Simulation summary

CeAl2 intermetallic in Fd-3m, #227 by vdW-DF3-opt2 => bulk modulus B 75 GPa [expt.: bulk modulus = 69 GPa]